Within r2SCAN, pure-silica chabazite (SiO2) [R-3m] is found to have an electron mass (in the ab plane) of 0.71 m_e and an electron mass (along c) of 0.72 m_e. As measured, SiO2 (amorphous) has an electron mass of 0.5 m_e (film, tunnelling effective mass, thermally grown thin oxide, Fowler-Nordheim tunnelling).